DFT results

## otherwise pristine 2×1-reconstructed silicon (001) surface, band of the Si-Cl stretch of Cl bonded to Si (one mode per cell) at the reacting site before the step Cl* + H* → HCl(g) (at neighbouring atoms of two dimers in one row (Si-Cl and Ge-H)), cell covering 2.4 square nanometres
PBEsol results
harmonic vibrational wavenumber ν̃: 500 cm-1